formula  symmetry  case  functional  mean atomic volume [Å^3/atom]
Mg₂TiSiO₆  No. 148  R-3 order with 100% unlike pairs  DFT-r2SCAN  9.5